DFT results

r²SCAN predicts that cleavage fracture on a (111) plane decorated with Ge_Si substitutional defects in Si (Fd-3m) (3.9 Ge atoms/nm² (1 per 2 primitive surface cells), charge-neutral supercell, cleaved between atomic layers 2.36 Å apart) has a decohesion energy without relaxation at a separation of 0.25 Å beyond the equilibrium interplanar spacing of 0.244 J m⁻², a decohesion energy without relaxation at a separation of 0.45 Å beyond the equilibrium interplanar spacing of 0.627 J m⁻², a decohesion energy without relaxation at a separation of 0.6 Å beyond the equilibrium interplanar spacing of 0.947 J m⁻², a decohesion energy without relaxation at a separation of 0.65 Å beyond the equilibrium interplanar spacing of 1.055 J m⁻², a decohesion energy without relaxation at a separation of 0.9 Å beyond the equilibrium interplanar spacing of 1.576 J m⁻² and a decohesion energy without relaxation at a separation of 1.4 Å beyond the equilibrium interplanar spacing of 2.436 J m⁻². r²SCAN predicts that decohesion between adjacent (0001) planes in InGaZnO4 (R3m) (cation-ordered R3m phase, cleaved between planes 1.96 Å apart, O-terminated on one side and Ga+O-terminated on the other) has a decohesion energy without relaxation at a separation of 1.05 Å beyond the equilibrium interplanar spacing of 2.433 J m⁻², a decohesion energy without relaxation at a separation of 1.4 Å beyond the equilibrium interplanar spacing of 3.014 J m⁻², a decohesion energy without relaxation at a separation of 1.9 Å beyond the equilibrium interplanar spacing of 3.468 J m⁻², a decohesion energy without relaxation at a separation of 2.6 Å beyond the equilibrium interplanar spacing of 3.774 J m⁻² and a decohesion energy without relaxation at a separation of 3.6 Å beyond the equilibrium interplanar spacing of 3.987 J m⁻². r²SCAN gives decohesion between adjacent (0001) planes in SiC (P6_3mc) (polytype: 6H, atomic plane spacing at cut: 1.89 Å, terminations: Si on one face, C on the other) a decohesion energy without relaxation at a separation of 0.15 Å beyond the equilibrium interplanar spacing of 0.294 J m⁻², a decohesion energy without relaxation at a separation of 0.3 Å beyond the equilibrium interplanar spacing of 0.961 J m⁻², a decohesion energy without relaxation at a separation of 0.45 Å beyond the equilibrium interplanar spacing of 1.783 J m⁻², a decohesion energy without relaxation at a separation of 0.52 Å beyond the equilibrium interplanar spacing of 2.184 J m⁻², a decohesion energy without relaxation at a separation of 0.6 Å beyond the equilibrium interplanar spacing of 2.642 J m⁻² and a decohesion energy without relaxation at a separation of 0.8 Å beyond the equilibrium interplanar spacing of 3.744 J m⁻². r²SCAN gives decohesion between adjacent (001) planes in SiO2 (P4_12_12) (α-cristobalite structure, cut between atomic planes 0.79 Å apart, with O outermost on both sides) a decohesion energy without relaxation at a separation of 0.15 Å beyond the equilibrium interplanar spacing of 0.252 J m⁻², a decohesion energy without relaxation at a separation of 0.3 Å beyond the equilibrium interplanar spacing of 0.831 J m⁻², a decohesion energy without relaxation at a separation of 0.45 Å beyond the equilibrium interplanar spacing of 1.545 J m⁻², a decohesion energy without relaxation at a separation of 0.6 Å beyond the equilibrium interplanar spacing of 2.277 J m⁻², a decohesion energy without relaxation at a separation of 0.8 Å beyond the equilibrium interplanar spacing of 3.178 J m⁻² and a decohesion energy without relaxation at a separation of 1.05 Å beyond the equilibrium interplanar spacing of 4.100 J m⁻².